Q: What does r2SCAN meta-GGA give for AgAu₃ (I4/mmm)?
A: The average imaginary part of the interband relative permittivity (800–2500 nm) is 17.

Q: What does r2SCAN meta-GGA give for Sc₄SbTeSe₂ (P2/m)?
A: The average imaginary part of the interband relative permittivity (800–2500 nm) is 15.

Task: estimate the r2SCAN+rVV10 result for Ho6FeSb2 (P-62m).
Answer: average imaginary part of the interband relative permittivity (800–2500 nm) 30

Task: estimate the r2SCAN meta-GGA result for YFePd6 (P4/mmm).
Answer: average imaginary part of the interband relative permittivity (800–2500 nm) 37